crystal, space group, case, functional, result
GeSi4C4Sn, P3m1, at 6 GPa, rev-vdW-DF2, calculated Eg 0.0 eV
Nb2Mo2SSe7, P3m1, -, rev-vdW-DF2, density of states N(E) averaged over approximately EF ± 0.4 eV 0.391 states/eV per atom